Simulation summary

r2SCAN gives HfPd2Pt [Cmcm] a plasma frequency of 3.38 eV, an rms band velocity at the Fermi level of 5.30 ×10⁵ m/s, a resistivity–mean free path product (ρλ) of 26.1 ×10⁻¹⁶ Ω m², a minimum unscreened plasma frequency of 2.77 eV, a highest plasma frequency ωp in any direction of 4.09 eV and a ρ × λ (best axis) of 15.9 ×10⁻¹⁶ Ω m².
r2SCAN predicts that Ni3Ca2Ba2C5 [C2/m] has a plasma frequency of 1.39 eV, an rms band velocity at the Fermi level of 2.86 ×10⁵ m/s, a resistivity–mean free path product (ρλ) of 76.1 ×10⁻¹⁶ Ω m², a minimum unscreened plasma frequency of 0.67 eV, a highest plasma frequency ωp in any direction of 1.83 eV and a ρ × λ (best axis) of 44.4 ×10⁻¹⁶ Ω m².
r2SCAN predicts that Cu2Rh3Ba [P6/mmm] has a plasma frequency of 3.40 eV, an rms band velocity at the Fermi level of 3.62 ×10⁵ m/s, a resistivity–mean free path product (ρλ) of 16.5 ×10⁻¹⁶ Ω m², a minimum unscreened plasma frequency of 2.74 eV, a highest plasma frequency ωp in any direction of 3.69 eV and a ρ × λ (best axis) of 14.5 ×10⁻¹⁶ Ω m².
r2SCAN predicts that Ir3MnTi4 [I4/mmm] has a plasma frequency of 3.65 eV, an rms band velocity at the Fermi level of 3.20 ×10⁵ m/s, a resistivity–mean free path product (ρλ) of 12.5 ×10⁻¹⁶ Ω m², a minimum unscreened plasma frequency of 3.30 eV, a highest plasma frequency ωp in any direction of 4.27 eV and a ρ × λ (best axis) of 8.98 ×10⁻¹⁶ Ω m².
r2SCAN predicts that NiCo7Si16 [Fm-3m] has a plasma frequency of 5.73 eV, an rms band velocity at the Fermi level of 7.56 ×10⁵ m/s and a resistivity–mean free path product (ρλ) of 11.8 ×10⁻¹⁶ Ω m².
r2SCAN gives AuPd2Ac2 [Cmmm] a plasma frequency of 4.28 eV, an rms band velocity at the Fermi level of 5.54 ×10⁵ m/s, a resistivity–mean free path product (ρλ) of 16.0 ×10⁻¹⁶ Ω m², a minimum unscreened plasma frequency of 4.18 eV, a highest plasma frequency ωp in any direction of 4.37 eV and a ρ × λ (best axis) of 15.3 ×10⁻¹⁶ Ω m².
r2SCAN predicts that SnAuPdLa [P-3m1] has a plasma frequency of 4.35 eV, an rms band velocity at the Fermi level of 5.00 ×10⁵ m/s, a resistivity–mean free path product (ρλ) of 14.5 ×10⁻¹⁶ Ω m², a minimum unscreened plasma frequency of 3.10 eV, a highest plasma frequency ωp in any direction of 4.86 eV and a ρ × λ (best axis) of 12.3 ×10⁻¹⁶ Ω m².
r2SCAN gives IrHf2Ge [P21/m] a plasma frequency of 3.94 eV, an rms band velocity at the Fermi level of 4.06 ×10⁵ m/s, a resistivity–mean free path product (ρλ) of 14.6 ×10⁻¹⁶ Ω m², a minimum unscreened plasma frequency of 3.30 eV, a highest plasma frequency ωp in any direction of 4.83 eV and a ρ × λ (best axis) of 11.1 ×10⁻¹⁶ Ω m².
r2SCAN predicts that Ru2NbZrSi2 [Pm] has a plasma frequency of 3.16 eV, an rms band velocity at the Fermi level of 3.27 ×10⁵ m/s, a resistivity–mean free path product (ρλ) of 18.0 ×10⁻¹⁶ Ω m², a minimum unscreened plasma frequency of 1.55 eV, a highest plasma frequency ωp in any direction of 4.95 eV and a ρ × λ (best axis) of 8.10 ×10⁻¹⁶ Ω m².
r2SCAN gives AuMgSr [Pnma] a plasma frequency of 3.82 eV, an rms band velocity at the Fermi level of 5.07 ×10⁵ m/s, a resistivity–mean free path product (ρλ) of 19.1 ×10⁻¹⁶ Ω m², a minimum unscreened plasma frequency of 3.35 eV, a highest plasma frequency ωp in any direction of 4.25 eV and a ρ × λ (best axis) of 14.9 ×10⁻¹⁶ Ω m².
r2SCAN gives Al2NiMg [Pnma] a plasma frequency of 2.37 eV, an rms band velocity at the Fermi level of 3.88 ×10⁵ m/s, a resistivity–mean free path product (ρλ) of 38.2 ×10⁻¹⁶ Ω m², a minimum unscreened plasma frequency of 2.16 eV, a highest plasma frequency ωp in any direction of 2.55 eV and a ρ × λ (best axis) of 35.3 ×10⁻¹⁶ Ω m².
r2SCAN+rVV10 gives Na3ThPu2Se6 [C2/m] a plasma frequency of 0.55 eV, an rms band velocity at the Fermi level of 0.62 ×10⁵ m/s, a resistivity–mean free path product (ρλ) of 115 ×10⁻¹⁶ Ω m², a minimum unscreened plasma frequency of 0.28 eV, a highest plasma frequency ωp in any direction of 0.73 eV and a ρ × λ (best axis) of 64.7 ×10⁻¹⁶ Ω m².